Simulation summary

| Compound | Space group | Case | Theory | Wavenumber of the lowest-lying optical phonon at the Brillouin zone centre (negative if imaginary) [cm⁻¹] |
|---|---|---|---|---|
| trigonal Ti₄S₅Te₃ | No. 156 | [11-20] axis strained uniaxially by -1.2% | r2SCAN+D3(BJ) | 15.92 |
| tetragonal SrIrRhB₂ | No. 119 | - | MACE-MPA-0 (machine-learned potential) | 74.61 |
| BaMgBiF | P4/nmm | - | PET-MAD-S 1.6 (machine-learned potential) | 54.21 |
| tetragonal MgLa₂GaN | No. 123 | - | SevenNet-l3i5 (machine-learned potential) | -49.31 |